Simulation summary

formula, symmetry, functional, result
Ge3 Mg1 Sr1, "Cmcm, #63", r2SCAN meta-GGA, germanium 4s occupation number per atom 1.6; occupied Ge 4s band center relative to the Fermi level -8.54 eV; germanium 4p occupation number per atom 3.3; occupied Ge 4p band center relative to the Fermi level -2.96 eV
Au2 Sn2 Sr1, "P4/nmm, #129", r2SCAN meta-GGA, gold 5d occupation number per atom 9.7; occupied Au 5d band center relative to the Fermi level -4.98 eV; tin 5s occupation number per atom 1.6; occupied Sn 5s band center relative to the Fermi level -7.40 eV; tin 5p occupation number per atom 3.1; occupied Sn 5p band center relative to the Fermi level -3.03 eV
Ba1 Cr4 La4 O15 Ti1, "Cmmm, #65", r2SCAN+U, barium 5p occupation number per atom 5.9; Ba 5p-band center vs. VBM (occupied states) -11.46 eV; lanthanum 5d occupation number per atom 1.1; La 5d-band center vs. VBM (occupied states) -3.76 eV; lanthanum 4f occupation number per atom 0.2; La 4f-band center vs. VBM (occupied states) -2.68 eV
Al2 Ba2 O5, "Imma, #74", r2SCAN meta-GGA, barium 5p occupation number per atom 5.8; Ba 5p-band center vs. VBM (occupied states) -10.23 eV; aluminum 3p occupation number per atom 0.8; Al 3p-band center vs. VBM (occupied states) -3.60 eV; oxygen 2p occupation number per atom 5.3; O 2p-band center vs. VBM (occupied states) -2.05 eV
C14H14ClN3O, "P-1, #2", r2SCAN+rVV10, carbon 2p occupation number per atom 2.7; C 2p-band center vs. VBM (occupied states) -5.12 eV; hydrogen 1s occupation number per atom 0.6; H 1s-band center vs. VBM (occupied states) -6.38 eV; oxygen 2p occupation number per atom 4.7; O 2p-band center vs. VBM (occupied states) -5.19 eV
half-Heusler ZrCoSb, -, r2SCAN meta-GGA, antimony 5p occupation number per atom 3.7; Sb 5p-band center vs. VBM (occupied states) -3.29 eV
K2TlNi3F12, R-3m, r2SCAN+U, nickel 3d occupation number per atom 8.0; occupied Ni 3d band center relative to the Fermi level -2.38 eV; fluorine 2p occupation number per atom 5.7; occupied F 2p band center relative to the Fermi level -3.24 eV
Cl1 La1 O4 S1, "P21/c, #14", r2SCAN meta-GGA, chlorine 3p occupation number per atom 5.4; Cl 3p-band center vs. VBM (occupied states) -1.16 eV; oxygen 2p occupation number per atom 4.8; O 2p-band center vs. VBM (occupied states) -2.86 eV